At the PBEsol level, MgRuSc in P-62m shows a Hill-averaged shear modulus GH of 31.14 GPa, an isotropic Young's modulus in the Voigt–Reuss–Hill (VRH) scheme of 84.87 GPa, an elastic stiffness coefficient c11 of 145.9 GPa, an elastic stiffness coefficient c12 of 100.6 GPa, an elastic stiffness coefficient c13 of 79.46 GPa and an elastic stiffness coefficient c33 of 126.4 GPa.